First-principles data

Crystal, Case, Functional, Remark, pK_a at 25 °C
H⁺ release from C4H6O5 forming C4H5O5⁻ in aqueous medium, "ligand, in any protonation state: L-malate", LC-ωPBE-D3(BJ)/SMD//B3LYP-D4 with no outer waters and a literature proton hydration energy, the same calculation in ωB97M-V/SMD missed its lab check; the method's mean absolute error on like measurements is 3.8 log units, 2.6